Simulation summary

La3CdO4 [#221] by GGA-PBEsol → calculated density 7.543 g/cm3, mean nearest-neighbour (NN) spacing 2.537 Å, lattice constant a 5.073 Å, average of the 6 shortest interatomic distances from the La site 2.537 Å
WC [P4/nmm] by BEEF-vdW → formation energy per atom 0.24 eV/atom [lab value: WC (P-6m2): formation enthalpy -38.09 kJ/mol (298 K)]
Y2Pt10In3Ga [#38] by PET-OMat-S (machine-learned potential) → compression modulus 157 GPa
La4GeAsTe2 [#10] by GGA-PBEsol (remark: without LO-TO splitting) → highest phonon wavenumber at q = 0 (without LO–TO splitting) 165 cm⁻¹
LiCd2GaS4 [#121] by PBE0 → calculated energy gap 3.73 eV
GePb10C3 [#160] by r²SCAN+rVV10 → density of states within about 0.4 eV of the Fermi energy 0.457 states/eV per atom
CoCu2AuIn2 [#115] by MACE-MPA-0 (machine-learned potential) (remark: without LO-TO splitting) → highest phonon wavenumber at q = 0 (without LO–TO splitting) 175 cm⁻¹
Pd3Au2Al [#65], (001) plane strained biaxially by -1% by r²SCAN → density of states within about 0.4 eV of the Fermi energy 0.280 states/eV per atom, strain-induced change in total energy 1.015 meV atom⁻¹, mean in-plane normal stress in the tension-positive convention -0.991 GPa
BaMg2AsBi [#156] by HSE06 → calculated energy gap 1.12 eV
Ru3Ni7 [#12] by MACE-MPA-0 (machine-learned potential) → compression modulus 222 GPa
NaHTe [#129] by rev-vdW-DF2 → m_e* 0.34 mₑ
InZrCu4 [#216] by HSE06 (remark: doubtful: it includes the strain energy of another functional's geometry) → formation energy per atom -0.14 eV/atom
LaPdPtGe2 [I-4m2] by HSE06 → compression modulus 120 GPa
La2MnO4 [#139] by GGA-PBEsol → calculated density 7.123 g/cm3, mean nearest-neighbour (NN) spacing 2.131 Å, lattice constant a 3.779 Å, cell parameter along the c axis 12.96 Å, average of the 4 shortest interatomic distances from the Mn site 1.889 Å
CaGdPTe [R3m] by SevenNet-0 (machine-learned potential) → formation energy per atom -1.55 eV/atom
Sr2CPNIBr [#6] by GGA-PBEsol (remark: doubtful) → harmonic average of the effective mass of holes over crystal directions 1.376 mₑ
C22H15Br2O6P [#1] by r²SCAN+D3(BJ) (remark: doubtful) → harmonic average of the effective mass of holes over crystal directions 3.576 mₑ
Ti2Ir7 [Fmmm] by r²SCAN+rVV10 → calculated energy gap 0.00 eV
Hf2ZrS4Se2 [P-3m1] by r²SCAN+D3(BJ) → harmonic average of the effective mass of holes over crystal directions 0.274 mₑ
Ba2Cu6In [#164], in the Ba2Ag6In lattice by HSE06 → calculated energy gap 0.00 eV
Ti2Ru7 [#69] by GGA-PBEsol → density of states within about 0.2 eV of the Fermi energy 1.256 states/eV per atom
Pd20AgAu3 [#139], uniaxial strain ε = +1.6% along [110] by GGA-PBEsol → mean atomic volume 15.0 Å³ per atom
Fe6PtPdAg2 [#99] by GGA-PBEsol → magnetic moment per atom 1.70 μB per atom
InAl3N2As2 [#160] by r²SCAN → density of states within about 0.2 eV of the Fermi energy 0.080 states/eV per atom
AgRuNi2C [#123] by GGA-PBEsol → single-crystal elastic constant C33 525.5 GPa, single-crystal elastic constant C44 69.39 GPa, Poisson's ratio from the Hill-averaged bulk and shear moduli 0.326, v_L (polycrystal) 6.077 km/s, polycrystalline transverse sound velocity 3.090 km/s, Debye temperature (elastic) 455.7 K
CeNiHg [P-62m] by SevenNet-l3i5 (machine-learned potential) → mean atomic volume 20.8 Å³ per atom
CaSn2Se3 [#164] by rSCAN → mean atomic volume 27.3 Å³ per atom
SrPbGeSe4 [#40], under +3.6% shear between [100] and [010] by r²SCAN+rVV10 → photon energy at which the absorption coefficient reaches 10 μm⁻¹ 2.384 eV, reflectance at 589 nm 30.97 %, refractive index n (λ = 589 nm) 3.503, imaginary part of the refractive index at 589 nm 0.145, refractive index n (λ = 193 nm) 1.799, imaginary part of the refractive index at 193 nm 2.009
Cu3Ge [P63/mmc] by WC → density of states within about 0.2 eV of the Fermi energy 0.266 states/eV per atom
CaVNO2 [#140] by PET-OMat-S (machine-learned potential) → lowest zone-center optical phonon frequency (negative if imaginary) -572.8 cm⁻¹
Ti6Fe5Al [#71], P = 12 GPa by r²SCAN → distance from Fe to its farthest first-shell neighbor 2.935 Å, volumetric strain -5.550 %
CrFe3Te4 [#215], (001) plane strained biaxially by -2% by r²SCAN → density of states within about 0.2 eV of the Fermi energy 0.958 states/eV per atom, spin polarisation near the Fermi level -3.34 %, largest atomic spin magnetic moment 2.821 μ_B